Simulation summary

Compound	Case	Method	Remark	Result
Si<sub>2</sub>H<sub>6</sub>* decomposition to SiH<sub>3</sub>SiH<sub>2</sub>* and H* on the (111) face of iridium carrying 3.1 acetylacetonate groups per square nanometer	1.61 nm² cell, acac: acetylacetonate	harmonic transition-state theory on RPBE//rev-vdW-DF2	the layer rearranges into a lower form than its reference; the layer rearranges into a higher form than its reference, and a lower one may exist; the layer has a lower arrangement that the search missed; the barrier may be too high, as the path starts above the reactants' lowest state; the search may have missed a lower arrangement of the layer; the saddle is mainly another motion than the bond's breaking	log10 of the backward rate constant in site⁻¹ s⁻¹ at 300 °C and unit coverages 0.3
the reaction SiH* → H* + Si* on Ni-terminated δ-Ni2Si(100) (axes b < a < c)	-	harmonic transition-state theory on r2SCAN+rVV10//rev-vdW-DF2	the same calculation in rev-vdW-DF2 missed its lab check on barriers; the surface itself rearranges	log10 of the backward rate constant in site⁻¹ s⁻¹ at 300 °C and unit coverages 12.2
I dissociation step SiI<sub>3</sub>OC(CH<sub>3</sub>)(CHC(CH<sub>3</sub>)(O))(ad) → SiI<sub>2</sub>OC(CH<sub>3</sub>)(CHC(CH<sub>3</sub>)(O))(ad) + I(ad) on the Si-terminated RhSi(011) slab (MnP-type bulk cell with b < a < c)	-	harmonic transition-state theory on RPBE//rev-vdW-DF2	-	log10 of the backward rate constant in site⁻¹ s⁻¹ at 300 °C and unit coverages 0.2; log10 of the reactive sticking coefficient at 300 °C -6.5
the reaction Ti(CH3C(CH2)CH3)F3* → TiF3* + CH3C(CH2)CH3* on Al-terminated γ-TiAl(110)	-	harmonic transition-state theory on RPBE//rev-vdW-DF2	may include the slab's own magnetism	log10 of the backward rate constant in site⁻¹ s⁻¹ at 300 °C and unit coverages 3.0
SiHOCH(CH<sub>3</sub>)<sub>2</sub>* → CH<sub>3</sub>CH(CH<sub>3</sub>)O* + SiH* on the Si-terminated C49-TiSi<sub>2</sub>(021) surface (a < c < b)	-	harmonic transition-state theory on optB88-vdW//rev-vdW-DF2	the same calculation in rev-vdW-DF2 missed its lab check on barriers	log10 of the backward rate constant in site⁻¹ s⁻¹ at 300 °C and unit coverages 4.5
SiH<sub>3</sub>OH* dissociation to SiH<sub>2</sub>OH* + H* at the (10-11) surface of ruthenium	-	harmonic transition-state theory on RPBE//rev-vdW-DF2	it probably has a faster way to split; no saddle, as the path falls straight to the products; a reactant or product has no intact minimum; further bonds break past the saddle	log10 of the backward rate constant in site⁻¹ s⁻¹ at 300 °C and unit coverages 4.7
surface reaction Al(CH<sub>2</sub>CHCH<sub>2</sub>)(C<sub>2</sub>H<sub>5</sub>)<sub>2</sub>_ads → Al(CH<sub>2</sub>CHCH<sub>2</sub>)(C<sub>2</sub>H<sub>5</sub>)_ads + C<sub>2</sub>H<sub>5</sub>_ads at the Al/Co-terminated (110) surface of CoAl	-	harmonic transition-state theory on RPBE//rev-vdW-DF2	close to its periodic image, so may depend on the cell's size; the barrier may be far too high, as the path may not begin at the reactant's lowest pose; the path may not begin at the reactant's pose	log10 of the backward rate constant in site⁻¹ s⁻¹ at 300 °C and unit coverages 3.4; log10 of the reactive sticking coefficient at 300 °C -2.9
reaction SiI* + H* → HI* + Si* on Si-terminated tetragonal MoSi2(112) precovered with 7.3 Si per nm²	supercell area of 1.24 nm²	harmonic transition-state theory on rev-vdW-DF2	this method missed its lab check on clean surfaces' barriers; an adsorbed state may be short-lived; the surface itself rearranges; the layer rearranges into a lower form than its reference; the search may have missed a lower arrangement of the layer; only an estimate, as no saddle converged	log10 of the backward rate constant in site⁻¹ s⁻¹ at 300 °C and unit coverages 1.1
elementary step CHNH<sub>2</sub>* → CHNH* + H* at the Si/Ti-terminated (0001) surface of Ti<sub>5</sub>Si<sub>3</sub>	-	harmonic transition-state theory on RPBE//rev-vdW-DF2	its magnetic state may differ from rev-vdW-DF2's; the program warned about an electronic state	log10 of the backward rate constant in site⁻¹ s⁻¹ at 300 °C and unit coverages -10.8
reaction Si2* → 2 Si* on Si-terminated NiSi2(111)	-	harmonic transition-state theory on rev-vdW-DF2	this method missed its lab check on barriers	log10 of the backward rate constant in site⁻¹ s⁻¹ at 300 °C and unit coverages 5.4
the reaction N(CH3)2* + H2O2* → HN(CH3)2* + OOH* on W(110)	-	harmonic transition-state theory on r2SCAN+rVV10//rev-vdW-DF2	the same calculation in rev-vdW-DF2 missed its lab check on barriers; only an estimate, as no saddle converged; a reactant or product has no intact minimum	log10 of the backward rate constant in site⁻¹ s⁻¹ at 300 °C and unit coverages 7.1
the reaction SiH2Cl2* → SiHCl2* + H* on Cu(111)	-	harmonic transition-state theory on RPBE//rev-vdW-DF2	-	log10 of the backward rate constant in site⁻¹ s⁻¹ at 300 °C and unit coverages 9.0; log10 of the reactive sticking coefficient at 300 °C -7.5